Computed values

crystal  system  functional  remark  C 1s binding energy (referenced to the vacuum level of the adsorbate-free surface, calibrated to one measured line) [eV]
(001)-oriented monoclinic HfO$_2$ after surface hydroxylation (7.6 × 10¹⁴ OH/cm² in bridging sites)  C atom (in C12H29N3Ta; bonded to 3 H and C; one of 7 alike) of the adsorbed product of the step O-H* + Ta(NtBu)(NEt2)3 → O-Ta(NtBu)(NEt2)2* + HNEt2, coverage = 0.95/nm2  PBEsol ΔSCF on r2SCAN+rVV10 geometries  its lab check passed, but had no case like this; the product may have lower forms  289.53